| formula | functional | remark | log10 of the rate constant of the forward reaction in s⁻¹ at 200 °C | log10 of the rate constant of the forward reaction in s⁻¹ at 300 °C | log10 of the rate constant of the forward reaction in s⁻¹ at 400 °C | log₁₀(k_−1/s⁻¹), reverse step, per site with θ = 1 for each reacting adsorbate, T = 300 °C |
|---|---|---|---|---|---|---|
| the reaction CH2CHCHC* → CHCHCHC* + H* on Al/Ru-terminated RuAl(110) | harmonic transition-state theory on r²SCAN+rVV10//rev-vdW-DF2 | the same calculation in rev-vdW-DF2 missed its lab check on barriers; the slab's lower magnetic state isn't used | 11.2 | 11.6 | 11.8 | 6.3 |